Calculated properties

a P3221 SiO2(10-10)/Fdd2 Au2O3(010) junction was studied in r2SCAN+rVV10, where its work of interfacial separation equals 2.09 J/m², its minimum atom–atom distance between film and substrate equals 1.67 Å and its interface dipole potential equals 0.433 eV. a F-43m SiGe(110)/R-3c InF3(01-12) junction was studied in r2SCAN+rVV10, where its work of interfacial separation equals 1.28 J/m², its minimum atom–atom distance between film and substrate equals 1.68 Å and its interface dipole potential equals -0.0267 eV. Within HSE06 with spin–orbit coupling, In0.125Al0.5625Ga0.3125N/GaN, strained to ZnO (10−10) is found to have a barrier height for electrons going from In0.125Al0.5625Ga0.3125N to GaN of -0.201 eV, a calculated band gap of In0.125Al0.5625Ga0.3125N of 3.56 eV and a calculated band gap of GaN of 3.05 eV. Within DFT (r2SCAN), PtSi on Si(001), with segregated Li is found to have an interfacial energy of 0.488 J/m².